B2GP-PLYP-D3(BJ)//ωB97X-D3(BJ) predicts that the gas-phase ion-pair formation e⁻ + TiCl4(OMe2) → TiCl4⁻ + Me2O⁺ + e⁻ (remark: not checked against measurements) has a thermochemical threshold E_th(0 K) of 7.62 eV.
PBEsol on r²SCAN geometries gives slip by 1/3[-12-10] on (10-10) in Os (P63/mmc, #194) (remark: not checked against measurements; the true top may lie between two points) an unstable SFE with both in-plane and out-of-plane relaxation of 1527 mJ/m².
r²SCAN+rVV10 with PBEsol's Born charges and ε∞ gives a (110) superlattice of rutile TiO2 and SiO2 (3 and 1 cation planes in turn, stress-free, space group Pmma, the ideal rutile cell's axes a ≤ b, single domain at 0 K and fixed strain) (remark: this method missed its lab check; functionals give different space groups; undoped rutile TiO2 comes out much too soft) a mean out-of-plane relative permittivity over a field sweep of ±1 MV cm⁻¹ of 43.2, a polarization change ΔP_⊥ under 1 MV/cm applied normal to the layers of 3.74 μC/cm2 and a stored energy density at an out-of-plane field of 1 MV/cm of 1.86 J/cm³.
transition-state theory on HSE06-D3(BJ)//r²SCAN+rVV10 gives HfCl4 adsorbed on a full inhibitor layer of bis(dimethylamino)dimethylsilane (bound by SiMe2(NMe2)2 + H* → SiC4H12N* + C2H7N; 2.0 per nm²), less one molecule per cell, on (0001) surface of β-Si3N4 with 6.0 OH and 6.0 NH groups per square nanometre (1.50 nm² slab cell, gas phase at 10 Pa) (remark: not checked against measurements; the slab has a lower form; with estimated vibrations) a log10(equilibrium coverage) of the molecularly adsorbed species at 250 °C, as a fraction of sites and with reactions neglected of 0.0.
rev-vdW-DF2//r²SCAN+rVV10 gives the etch step F2(g) → F (on a further Si and a further Si) + F (on its neighbour Si), with the surface's Si-Si parted (the first reaction of F2 near the Ge-Si dimer bond of (*Si)2(*SiF)GeF; Ge in place of the reacting Si atom) on (2×1)-reconstructed Si(100) carrying one F on every dimer atom (1.18 nm² slab cell) (remark: r2SCAN+rVV10 missed its lab check on barriers; another bond may react more easily) a ΔE‡ relative to the adsorbed state of 0.01 eV, an energy of the TS referenced to the separated reactants of -0.12 eV, a reverse barrier of 5.53 eV and an effective activation energy E_a,eff (largest uphill climb from any state to a later one) of 0.01 eV.
DFT-r2SCAN predicts that an O atom (bonded to 3 In and 1 Zn; 3.05 Å from the defect) at an O vacancy holding one H (charge -1; as H on metal; the missing O was bonded to 2 In and 1 Zn; nearest metals In at 1.8 Å, In at 1.8 Å, Zn at 2.0 Å, Ga at 3.0 Å and Ga at 3.4 Å) in amorphous InGaZnO4 quenched at 3 K/ps (remark: such values missed their lab check; a learned potential made the glass; metals trap two of the electrons, and in HSE06 such forms are almost never as stable as charge +1) has a ¹⁷O quadrupolar coupling constant C_Q of -2.16 MHz and an EFG asymmetry parameter η of 0.28.
r²SCAN+rVV10 gives one Zr atom on free-standing pristine hexagonal bilayer SiO2 (remark: this method missed its lab check) an E_sheet + E_free atom − E_sheet+atom at the most stable site of 1.80 eV, a saddle-point energy for passing through, measured from the free-atom limit of 0.52 eV, an energy at the most stable site relative to bulk Zr of 4.16 eV and a relative energy of the pass-through transition state (zero: Zr atom in its bulk) of 6.48 eV.
rev-vdW-DF2 predicts that COOH(a) → CO2(a) + H(a) on the Si-terminated (110) face of Mo3Si (remark: not checked against measurements) has a reaction energy relative to isolated adsorbed species, without coadsorbate interactions of 0.07 eV.
LAK ΔSCF on r²SCAN geometries gives an In atom (with a share of the trapped electrons; neighbours O at 2.18, 2.19, 2.22, 2.25 and 2.32 Å; nearest metal In at 2.86 Å; 4.14 Å from the defect) at interstitial H (charge -1; as a hydroxyl; nearest metals Ga at 2.3 Å, In at 2.4 Å, In at 2.4 Å, Zn at 2.5 Å and Ga at 2.5 Å) in amorphous oxide with a metal composition of In:Ga:Zn = 2:2:1 (remark: not checked against measurements; a learned potential made the glass; it may ionize in a larger cell; metals trap two of the electrons, and in HSE06 such forms are almost never as stable as charge +1; without the cell's charged background, about 0.2 eV higher per unit of positive charge) an In 3d binding energy relative to the average for indium in the defect-free film of -0.77 eV.
a collision-limit estimate on PBE0-D3(BJ) with Lindemann falloff predicts that the gas-phase reaction Al(N(CH3)2)2(EtCp) → Al(N(CH3)2)(EtCp) + N(CH3)2 (remark: not checked against measurements) has an upper bound on the rate constant as log10(k/s⁻¹), 300 °C, 100 Pa N2 of -9.8.
rev-vdW-DF2 gives SiClI(ads) → SiCl(ads) + I(ads) on Si-terminated IrSi(011) (axes b < a < c) (remark: this method missed its lab check; no saddle, as the path falls straight to the products) a top of the proposed energy profile, referenced to the adsorbed reactant of 0.33 eV.
DFT-r2SCAN predicts that an In atom (with a share of the trapped electrons; neighbours O at 2.11, 2.20, 2.32 and 2.56 Å; nearest metal In at 2.90 Å; 4.99 Å from the defect) at an O vacancy holding one H (charge -1; as H on metal; the missing O was bonded to 3 In and 1 Zn; nearest metals Zn at 1.9 Å, In at 2.2 Å, In at 2.2 Å, In at 2.8 Å and Zn at 3.5 Å) in amorphous oxide with a metal composition of In:Ga:Zn = 2:1:1 (remark: not checked against measurements; a learned potential made the glass; it may ionize in a larger cell; metals trap two of the electrons, and in HSE06 such forms are almost never as stable as charge +1; without the cell's charged background, about 0.2 eV higher per unit of positive charge; with the core hole its sign may differ) has an initial-state ΔBE(In 1s) vs. the In mean in the defect-free film of 0.32 eV and an In 1s BE shift (initial state only, same atom, defective minus pristine) of 0.20 eV.
In the lab, Al3Ta (phase not stated) shows a work function of 3 eV (1500 K, approximate). rev-vdW-DF2 predicts that the (213) surface of Al3Ta (I4/mmm) (outer planes as cut: Al/Ta/Al/Al at depths of 0.0/0.4/0.7/1.1 Å, axes: 3.8 × 3.8 × 8.6 Å) (remark: not checked against measurements) has a vacuum work function of 4.44 eV.
PBE0-D3(BJ)//ωB97X-D3(BJ) gives the gas-phase dissociative ionization e⁻ + OtBu → Me2CO + CH3⁺ + 2 e⁻ (parent molecule: tert-butoxyl radical) (remark: not checked against measurements) a thermochemical threshold E_th(0 K) of 10.18 eV.
ωB97M-V//ωB97X-D3(BJ) predicts that gaseous TeH(NMe2) (name: (dimethylamido)hydridotellurium) has a Te 5p weight in the excess-electron MO of the fragmented anion of 96 % and an rms radius of the added electron's orbital after fragmentation of the anion of 1.8 Å.
rev-vdW-DF2 predicts that the dissociation step CH3C(CH2)CH2(ad) → C(CH2)3(ad) + H(ad) on the Ru(10-15) facet (tmm: trimethylenemethane) (remark: not checked against measurements) has a reaction energy relative to isolated adsorbed species, without coadsorbate interactions of -0.27 eV.
a collision-limit estimate on PBE0-D3(BJ) gives the gas-phase reaction Ba(MeCp)2 → Ba(MeCp) + MeCp (remark: not checked against measurements) a log10 of an upper bound on the high-pressure rate constant in s⁻¹ at 200 °C of -18.9, a log10 of an upper bound on the high-pressure rate constant in s⁻¹ at 300 °C of -12.1 and a log10 of an upper bound on the high-pressure rate constant in s⁻¹ at 400 °C of -7.4.
LAK on r²SCAN geometries gives In-site-doped In2O3 (Ia-3) with [Ti]/([Ti] + [In]) = 3.12% (9.5×10²⁰ cm⁻³) (dopants: neutral and periodic, site neighbors: 6 O, lattice: undoped r2SCAN, site symmetry: 2, SOC: off) (remark: not checked against measurements; another form is close in energy, and other methods may prefer it) an electron–dopant coupling strength (RMS matrix element × cell volume, Δk = 0.62 Å⁻¹, 1.21 eV from the CB edge) of 47 eV Å³.
transition-state theory on rev-vdW-DF2//r²SCAN+rVV10 predicts that (cyclopentadienyl)tris(dimethylamido)hafnium adsorbed on a full inhibitor layer of ethanol (bound by EtOH → C2H5O* + ½ H2; 6.7 per nm²) on bare W(110) surface (1.48 nm² slab cell, gas phase at 10 Pa) (remark: not checked against measurements; with estimated vibrations) has a log10(equilibrium coverage) of the molecularly adsorbed species at 250 °C, as a fraction of sites and with reactions neglected of -9.7.
B2GP-PLYP-D3(BJ)//ωB97X-D3(BJ) gives the reaction Ge(CF3)(g) → Ge(g) + CF3(g) (remark: not checked against measurements; an atom's spin-orbit lowering may be too small) a ΔE_diss(0 K) of 2.54 eV.
DFT-r2SCAN predicts that slip by 1/2[1-10] on (111) in gallium arsenide (GaAs) (F-43m, #216) (shuffle-set slip, 10×10²⁰ valence-band holes per cubic centimeter) (remark: not checked against measurements) has an unstable SFE with both in-plane and out-of-plane relaxation of 1212 mJ/m² and a fractional slip displacement at the energy maximum, with lateral as well as normal relaxation of 0.5.
HSE06-D3(BJ)//r²SCAN+rVV10 gives the reaction H* + H* → H2(g) (recombinative desorption) at two neighbouring top atoms (N-H and N-H) on H-covered AlN(000-1) (H on three top atoms in four, 1.00 nm² cell) (remark: r2SCAN+rVV10 missed its lab check on barriers; a spin crossing wasn't calculated; its electronic state is in doubt; the path was followed in a higher electronic state) an energy barrier of 5.71 eV and an E_a,rev (from adsorbed products) of 0.61 eV.
DD-r²SCAN predicts that an O interstitial (O(i)) in monoclinic Ga2O3 (minimum-energy configuration at every charge state) (remark: the supercell may bias an open shell's anisotropy; not checked against measurements) has a lowest principal value of the defect elastic dipole, q = +1, Fermi energy at the valence-band maximum (expansion positive) of 8.1 eV, a middle of the three eigenvalues of the elastic dipole P, charge state q = +1, Fermi level pinned at the VBM, P > 0 for expansion of 10.9 eV and a largest elastic dipole eigenvalue at charge +1, Fermi energy at the valence-band maximum (positive if the lattice expands) of 15.6 eV.
LAK gives CaPtCd (Pnma) (r2SCAN structure, axes b < a < c) a ballistic conductance per unit area across the (001) plane of 0.429 ×10¹⁵ S/m², a ballistic conductance per unit area across the (100) plane of 0.382 ×10¹⁵ S/m², a ballistic conductance per unit area across the (010) plane of 0.396 ×10¹⁵ S/m², a ballistic conductance per unit area across the (110) plane of 0.425 ×10¹⁵ S/m², a ballistic conductance per unit area across the (101) plane of 0.394 ×10¹⁵ S/m² and a ballistic conductance per unit area across the (011) plane of 0.425 ×10¹⁵ S/m².